First-principles data

| Crystal | Space group | Functional | Energy below which phonons contribute half of the electrical resistivity at 77 K [meV] |
|---|---|---|---|
| Sr$_{2}$Mg$_{3}$Pd$_{2}$ | C2/m | DFT (r2SCAN) | 9.3 |
| La$_{3}$Ir$_{2}$B$_{2}$N$_{3}$ | I4/mmm | DFT (r2SCAN) | 14 |
| rhombohedral Ni3Se2 | R32 | DFT (r2SCAN) | 17 |
| TaSi$_{2}$ | I4/mmm | PBEsol + spin-orbit coupling | 17 |
| Y$_{8}$Rh$_{5}$C$_{12}$ | C2/m | DFT-PBEsol | 6.2 |
| HfRh$_{3}$Zn$_{2}$ | P$\bar{3}$m1 | DFT (r2SCAN) | 15 |
| A15 V$_{3}$Co | - | DFT (r2SCAN) | 25 |
| Sc$_{2}$Se | Cmcm | DFT (r2SCAN) | 16 |
| Heusler HoAu$_{2}$In | - | DFT (r2SCAN) | 4.9 |
| Pt5AgSi | P4/mmm | DFT (r2SCAN) | 10 |
| Sc$_{2}$Ru$_{12}$P$_{7}$ | P$\bar{6}$ | DFT (r2SCAN) | 18 |
| Ti$_{2}$Ir$_{3}$In$_{2}$ | R$\bar{3}$m | DFT (r2SCAN) | 12 |
| Er$_{2}$Rh$_{3}$Si | R$\bar{3}$m | DFT (r2SCAN) | 11 |
| MgZrNi$_{4}$ | F$\bar{4}$3m | DFT (r2SCAN) | 15 |
| CaBi | P6$_{3}$/mmc | DFT (r2SCAN) | 5.9 |
| SrPdZn | Pnma | DFT (r2SCAN) | 9.9 |